Sr2CaSe (P4/nmm) was studied in GGA-PBEsol, where its site magnetic moment (max.) equals 0.03 μB, its magnetisation μ_0M equals 0.03 T and its absolute value of the spin polarization at E_F equals 8 %.
Within r²SCAN+U, NiFe2SiO6 (#2) is found to have a site magnetic moment (max.) of 3.92 μB and an energy of the lowest non-ferromagnetic order relative to the ferromagnetic state of -142 meV per magnetic atom.
LiTcO3 (#161) was studied in r²SCAN, where its site magnetic moment (max.) equals 0.92 μB, its magnetisation μ_0M equals 0.00 T, its absolute value of the spin polarization at E_F equals 0.00 % and its energy of the lowest non-ferromagnetic order relative to the ferromagnetic state equals -56 meV per magnetic atom.
Within r²SCAN+rVV10, V2MnCo3 (P-3m1) is found to have a site magnetic moment (max.) of 3.31 μB, a magnetisation μ_0M of 1.29 T, an absolute value of the spin polarization at E_F of 79 % and an energy of the lowest non-ferromagnetic order relative to the ferromagnetic state of 55 meV per magnetic atom.
La2CoSn4 (#38) was studied in r²SCAN, where its site magnetic moment (max.) equals 1.32 μB, its magnetisation μ_0M equals 0.00 T, its absolute value of the spin polarization at E_F equals 0.00 % and its energy of the lowest non-ferromagnetic order relative to the ferromagnetic state equals -23 meV per magnetic atom.
Ru2IrO6 (#58) was studied in r²SCAN, where its site magnetic moment (max.) equals 0.59 μB, its magnetisation μ_0M equals 0.00 T, its absolute value of the spin polarization at E_F equals 0.00 % and its energy of the lowest non-ferromagnetic order relative to the ferromagnetic state equals -7.4 meV per magnetic atom.
Within r²SCAN+rVV10, InTaS4 (#194) (remark: the magnetic order is undecided) is found to have a site magnetic moment (max.) of 0.38 μB, a magnetisation μ_0M of 0.08 T, an absolute value of the spin polarization at E_F of 14 % and an energy of the lowest non-ferromagnetic order relative to the ferromagnetic state of 0.0 meV per magnetic atom.
CuBe2O3 (#131) was studied in r²SCAN+U, where its site magnetic moment (max.) equals 0.66 μB, its magnetisation μ_0M equals 0.00 T and its energy of the lowest non-ferromagnetic order relative to the ferromagnetic state equals -3 meV per magnetic atom.